Calculated properties

r2SCAN+rVV10 predicts that BiAuBa (P$\bar{6}$m2) has a formation energy of -0.9 eV per atom. PBEsol predicts that InCd$_2$Y (Fm$\bar{3}$m) has a formation energy of -0.3 eV per atom.